r2SCAN+D3(BJ) gives Zr2SnS5Se (space group P3m1) an average electron effective mass of 0.55 mₑ.

LDA gives ordered Ba0.2Ca0.8Te (space group C2/m) (remark: doubtful) an average electron effective mass of 0.34 mₑ.

r2SCAN predicts that BaIn2S2Se2 (space group Cccm) has an average electron effective mass of 0.28 mₑ.

TASK predicts that In2PbI3Cl3 (space group P1) has an average electron effective mass of 0.98 mₑ.

r2SCAN gives BiNbO4 (space group Cmc21) (remark: doubtful) an average electron effective mass of 1.02 mₑ.

LDA gives BSeF (space group R3m) an average electron effective mass of 0.38 mₑ.

TASK predicts that AgAlGeO4 (space group I-4) has an average electron effective mass of 0.46 mₑ.

PBEsol gives LiBSe2 (space group I-42d) an average electron effective mass of 0.40 mₑ.

r2SCAN predicts that CsRbCaThSe4 (space group P2/m) has an average electron effective mass of 0.69 mₑ.

r2SCAN predicts that ordered Cd0.75Hg0.25S0.75Se0.25 (space group R3m) has an average electron effective mass of 0.10 mₑ.

r2SCAN+D3(BJ)-ATM gives RbHgInBr6 (space group P312) an average electron effective mass of 0.50 mₑ.

TM gives ordered Ba0.5Sr0.5Cu2O2 (space group I-4m2) an average electron effective mass of 0.37 mₑ.